First-principles data

compound	space group	system	method	remark	result
RhPdPbSb	P3m1, no. 156	-	anisotropic Eliashberg theory in PBEsol	-	superconducting critical temperature Tc (anisotropic Migdal–Eliashberg) 1.0 K
CaInF₃	R3m, no. 160	-	DFT-r2SCAN	-	r2SCAN high-frequency relative permittivity 3.07
YPtSi	I4₁md, no. 109	-	DFT-r2SCAN	-	theoretical density 8.62 g cm⁻³; energy relative to competing phases 13 meV atom⁻¹; cohesive energy Ec 6.10 eV/atom; DOS(EF) 0.52 per eV per atom
TcRuAl₂	P4/mmm, no. 123	-	a learned potential, on a structure that the potential relaxed and DFT didn't	-	MLIP-relaxed volume (no DFT relaxation) 13.69 A^3/atom; MLIP formation energy (MLIP-relaxed structure, no DFT relaxation) -0.512 eV/atom; machine-learned force field energy above the hull of competing phases (MLFF-optimised geometry, not optimised by DFT) 84 meV atom⁻¹
CaBiH	P4/nmm	-	DFT-r2SCAN	-	calculated bandgap energy 0.00 eV
SrY₃Pd₄	Im-3m, no. 229	-	DFT-PBEsol	-	V/N 21.4 A^3/atom
Na2Te5	P-1	-	r2SCAN+rVV10	without LO-TO splitting	ω_max(Γ) 167 cm^-1
Ba₃Bi₄I₂	I4/mmm, no. 139	-	r2SCAN+rVV10	-	theoretical density 7.05 g cm⁻³; energy relative to competing phases 37 meV atom⁻¹; cohesive energy Ec 3.41 eV/atom; DOS(EF) 0.31 per eV per atom
CsInSiF₆	F-43m, no. 216	-	r2SCAN+rVV10	-	magnetic moment per atom 0.00 Bohr magnetons per atom
NaLiAu	Imma, no. 74	-	DFT-r2SCAN	-	bulk resistivity at room temperature 8.1 μΩ·cm
ZnAu(CN)₃	Ima2, no. 46	-	DFT-r2SCAN	-	calculated bandgap energy 4.50 eV
AlOI	Pca21	-	optB86b-vdW	-	V/N 22.8 A^3/atom
RbKPdC₂	P3m1, no. 156	-	DFT-r2SCAN	-	theoretical density 3.36 g cm⁻³; energy relative to competing phases 6 meV atom⁻¹; cohesive energy Ec 4.23 eV/atom
Li₃PS₄	Pna2₁, no. 33	-	DFT-r2SCAN	-	V/N 20.3 A^3/atom
LaHfN₂	R-3m, no. 166	-	r2SCAN+rVV10	-	theoretical density 10.10 g cm⁻³; energy relative to competing phases -17 meV atom⁻¹; cohesive energy Ec 6.99 eV/atom; DOS(EF) 0.26 per eV per atom
WO2Cl2	Pmc21	-	r2SCAN+D4	-	magnetic moment per atom 0.00 Bohr magnetons per atom
CdGa2Se4	R-3m	-	r2SCAN+D4	-	magnetic moment per atom 0.00 Bohr magnetons per atom
AcCrS₃	R-3c, no. 167	-	r2SCAN+rVV10	-	V/N 21.0 A^3/atom
Ba₂Mg₄Cu₁₁	P-3m1, no. 164	-	DFT-PBEsol	-	theoretical density 5.26 g cm⁻³; DOS(EF) 0.58 per eV per atom
SiNBr	Pca2₁, no. 29	window: 140 170	r2SCAN+rVV10	-	dominant Raman peak position (140–170 cm⁻¹ window) 161 cm^-1; dS/dΩ of the strongest Raman line within 140–170 cm⁻¹ 5.2 10⁻⁹ per cm and steradian; total Raman efficiency S_tot in the 140–170 cm⁻¹ window without LO lines 5.2 10⁻⁹ per cm and steradian; integrated intensity of the strongest Raman peak between 140 and 170 cm⁻¹ relative to the total above 50 cm⁻¹ (LO modes excluded) 1 %; maximum zone-center phonon frequency without the nonanalytic correction 980 cm^-1
Chevrel phase CaMo₆S₈	-	-	DFT-r2SCAN	-	flat-surface absorptance averaged over the solar spectrum 63 %; LSPR quality factor −ε′/ε″ (λ = 633 nm) 0.00; power reflection coefficient at 633 nm 43 %; T_vis (daylight, 10 nm thick film) 26 %; polarization contrast in reflectance at 633 nm 2 points; middle principal plasma frequency normalised by the highest 0.89
Pt₂HfAl	P6₃/mmc, no. 194	-	DFT-r2SCAN	-	V/N 16.9 A^3/atom
CsNaAu	Cmcm	-	r2SCAN, from the optical spectrum	-	ħω_p (Drude) 2.08 eV
BaYAgTe₃	Cmcm, no. 63	gap: HSE06, wavelength: 589, thickness: 500	an independent-particle absorption spectrum with spin-orbit coupling (r2SCAN, with HSE06's shift)	-	calculated optical absorption edge minus bandgap (with SOC) 0.72 eV; SOC-included refractive index at a wavelength of 589 nm 3.20; Δn (589 nm, with SOC) 0.085
ZrIBr	Pnma, no. 62	-	r2SCAN+rVV10	-	formation energy from the elements -1.28 eV/atom
ZrP	Fm-3m, no. 225	at: L	r2SCAN, harmonic	-	lowest Γ-point optical phonon frequency (r2SCAN, negative if imaginary) 312 cm^-1; highest Γ-point phonon frequency without LO-TO splitting (r2SCAN) 312 cm^-1; ω_min at cell-doubling q-points (r2SCAN, negative if imaginary) 68 cm^-1; r²SCAN minimum phonon frequency (negative if imaginary, otherwise set to 0) 0 cm^-1; upper limit of the r2SCAN phonon spectrum 366 cm^-1; mean vibrational frequency from the r²SCAN functional 225 cm^-1
ReTc₃	Pm-3m, no. 221	-	linear response in LDA	-	maximum Stoner factor 0.48
CsAcGeTe₄	P2₁, no. 4	-	r2SCAN, an upper bound	-	polarisation switching energy barrier Eb 8.4 meV atom⁻¹
Tl4I3Br	Pm-3m	-	HSE06+D3	-	V/N 39.5 A^3/atom
CsBr₂Cl	Pmc2₁, no. 26	-	r2SCAN+rVV10 with independent particles and HSE06's gap, at long wavelengths	-	IPA birefringence Δn(0) in the static limit 0.708; long-wavelength refractive index (IPA) 2.04
ThSeS	Pnma, no. 62	-	DFT-r2SCAN	-	V/N 23.9 A^3/atom
YRhO₃	Pnma, no. 62	-	DFT-r2SCAN	-	average LTC at 300 K excluding isotope scattering, from r2SCAN Boltzmann transport calculations 4.94 W/mK; four-phonon contribution to the total scattering rate of heat-carrying phonons at 300 K (BTE, r2SCAN) 24 %